DFT results

delafossite copper(I) gallium oxide (R-3m) | r2SCAN | hole mass in the heaviest direction: 4.573 mₑ | holes' distance to the next band at their edge: 1.00 eV
Ge3Se2Br2 (Cm) | r2SCAN+rVV10 | density: 4.78 g/cm³ | cohesive energy: 3.26 eV/atom